DFT results

cubic Laves phase Co₂Nb, Co 2p core-level photoemission, reference: CoTe2, in space group 164 by r²SCAN → core-electron binding energy (CEBE) measured from the Fermi level 778.56 eV, chemical shift of the core level 0.50 eV, core-level shift in the initial-state approximation 0.87 eV, final-state relaxation component of ΔBE -0.37 eV